With r2SCAN+rVV10, we obtain for Cl1 I2 Pr1 (Cmcm, orthorhombic) a volume per atom of 35 Å³ per atom.
Calculations on a random solid solution of Rh$_{0.75}$Ir$_{0.25}$Si (#62) with r2SCAN yield a volume per atom of 14 Å³ per atom.